K3RbGe2I8 (space group Amm2)
functional: HSE06
calculated energy band gap: 1.43 eV

Sc3Rh2Al (space group P4/mmm), neutral antisite Rh on the Sc sublattice (next to 4 Al, 4 Rh and 6 Sc), 24-atom supercell
functional: r2SCAN
average outward relaxation of the first-neighbor shell around the defect: -0.071 Å
largest atomic shift in the host crystal: 0.265 Å

HfTaTi2Se8 (space group Cm), neutral Se vacancy defect (site 4 of 8), 36-atom supercell
functional: rVV10
D(E) averaged from about 0.4 eV below to about 0.4 eV above EF: 0.451 states/eV per atom

W5Ir4Ni (space group P4/mmm)
functional: PBEsol
ΔHf: -0.22 eV/atom

Ti3Se4 (space group C2/m), (110) surface, 6.7 Å film
functional: PET-OMat-S (machine-learned potential)
specific surface energy: 0.66 J/m2

Hf3Co2Cu(110) surface (space group P4/mmm), 4.4 Å thick layer
functional: r2SCAN
work function: 3.93 eV

Fe4PtNi(110) surface (space group Pmmm), 6.2 Å thick layer
functional: PBEsol
remark: doubtful
D(E) averaged from about 0.2 eV below to about 0.2 eV above EF: 1.195 states/eV per atom
spin polarisation near the Fermi level: -73.97 %

Cd4HgS2Se3 (space group P1), Te substituting for S (next to 4 Cd), 1 in 6
functional: mBJ
calculated maximum bandgap in the neighbourhood of the Fermi energy: 1.524 eV
calculated highest occupied to lowest unoccupied eigenvalue gap: 1.524 eV

Hf2CBi (space group P63/mmc)
functional: AM05
D(E) averaged from about 0.2 eV below to about 0.2 eV above EF: 0.432 states/eV per atom

Sc2V2As3PO16 (space group Cm)
functional: GW (G0W0 from r²SCAN)
calculated energy band gap: 2.92 eV

Nb2MoWPt2Al10 (space group Fmm2)
functional: MS-B86bl
D(E) averaged from about 0.4 eV below to about 0.4 eV above EF: 0.434 states/eV per atom

CoNi3B2 (space group Fmm2)
functional: PBEsol
calculated energy band gap: 0.00 eV

ScIrCoIn(110) surface (space group F-43m), 6.7 Å thick layer
functional: r2SCAN
work function: 4.21 eV

ZrTiGe2O8 (space group Cm), neutral Ge vacancy defect (6-fold site), vs. pure elements, 36 atoms/cell
functional: PBEsol
defect formation enthalpy ΔHf: 11.24 eV

SrSc4Ni5(110) surface (space group P4/mmm), 9.0 Å thick layer
functional: r²SCAN+rVV10
work function: 3.18 eV

Ti2RuB2 (space group P4/mbm), (100) surface, 11.6 Å film
functional: r²SCAN+rVV10
specific surface energy: 4.03 J/m2